formula	space group	case	method	remark	surface energy [J/m^2]
neptunium triiodide	P63/m	(0001)-oriented surface, 6.8 Å film	PBEsol+SOC	not the ground state	0.29
CdGe2O5	P-1	(010)-oriented surface, 9.9 Å film	SOGGA	doubtful: it includes the strain energy of another functional's geometry	1.21
LiFeSn2O6	C2/c	(001)-oriented surface, 5.5 Å film	LDA+U	not the ground state; doubtful: it includes the strain energy of another functional's geometry	1.29
Zr2Ta3Ge4	P21/c	(010)-oriented surface, 13.9 Å film	HSE06	doubtful: it includes the strain energy of another functional's geometry	2.28
Ta2NbWC3	R3m	(11-20) surface, 4.6 Å film	r²SCAN+SOC	doubtful: it includes the strain energy of another functional's geometry	3.17
Y3ScAg2	P4/mmm	(101)-oriented surface, 13.6 Å film	rMS-RPBEl	doubtful: it includes the strain energy of another functional's geometry	1.10
TiMo8	I4/mmm	(100)-oriented surface, 9.4 Å film	HISS	doubtful: it includes the strain energy of another functional's geometry	3.97
B2NP	P-4m2	(100)-oriented surface, 4.3 Å film	TPSS	doubtful: it includes the strain energy of another functional's geometry	1.64
K2TlVSe4	I-42m	(001)-oriented surface, 11.4 Å film	PET-OMat-S (machine-learned potential)	-	0.14
Sr2SnS3	C2/c	(001)-oriented surface, 15.9 Å film	PBEsol	-	0.47
HfPt8	I4/mmm	(100) surface, 16.8 Å film	PBEsol	-	2.46
PtAuAg2	R-3m	(11-20)-oriented surface, 4.2 Å film	r2SCAN	-	1.37
LiO	Pnma	(001) surface, 9.2 Å film	HISS	doubtful: it includes the strain energy of another functional's geometry	0.95
InNiSb	F-43m	(110)-oriented surface, 6.6 Å film	r2SCAN	-	0.72
Pb4Se3Te	Imm2	(100)-oriented surface, 6.2 Å film	r2SCAN	-	0.14
Ti5CuAl4	P4/mmm	(101) surface, 5.5 Å film	LDA	doubtful: it includes the strain energy of another functional's geometry	2.54
HgZn4STe4	R3m	(11-20)-oriented surface, 8.5 Å film	r²SCAN+rVV10	-	0.30
GaSiO3	P-31m	(10-11)-oriented surface, 10.1 Å film	PBEsol	-	1.18
RbScTe2	P63/mmc	(11-20) surface, 8.5 Å film	GAM	doubtful: it includes the strain energy of another functional's geometry	0.18
V2Ru	P-3m1	(11-20)-oriented surface, 8.4 Å film	HSE06	doubtful: it includes the strain energy of another functional's geometry	3.21
Al4P3As	P3m1	(11-20)-oriented surface, 7.8 Å film	PBEsol	-	0.83
BaPd2Ge	R-3m	(11-20)-oriented surface, 6.5 Å film	r2SCAN	-	0.86
MgPd2	Pnma	(001)-oriented surface, 12.2 Å film	PET-OMAD-S (machine-learned potential)	-	1.46
Y4Au3Zn	P4/mmm	(110)-oriented surface, 5.0 Å film	HSE12s	doubtful: it includes the strain energy of another functional's geometry	1.10
ZrIrCuAl	F-43m	(110)-oriented surface, 6.6 Å film	LDA	doubtful: it includes the strain energy of another functional's geometry	2.08
rock-salt silver chloride	Fm-3m	(001)-oriented surface, 16.3 Å film	LDA	doubtful: it includes the strain energy of another functional's geometry	0.36
La4ZnAl2	R-3m	(10-11) surface, 8.9 Å film	r2SCAN	-	0.94
PdAuSb2	P-3m1	(10-10)-oriented surface, 11.1 Å film	r²SCAN+SOC	-	0.56
ScRhCuSi2	I-4m2	(100)-oriented surface, 3.8 Å film	PBEsol	-	1.83
CaZn2AlSi	I-4m2	(100)-oriented surface, 10.0 Å film	HSE06	doubtful: it includes the strain energy of another functional's geometry	0.89
mercury polonide	P3121	(10-10)-oriented surface, 5.3 Å film	PBEsol	-	0.35
CoSn	P63/mmc	(10-10)-oriented surface, 6.7 Å film	PBEsol	-	1.42